Computed values

crystal & space group & system & theory & remark & migration barrier within the (001) plane [eV] & E$_m$ (3D), upper bound [eV] & highest saddle-point energy for solute jumps, relative to the most stable solute–vacancy pair [eV] \\
\hline
WC & P-6m2 & In migration by the vacancy mechanism, on C's site, paired with a vacancy of C & r²SCAN & not checked against measurements; an upper bound; activation energies built on it missed their lab check & 3.40 & 5.12 & 2.31 \\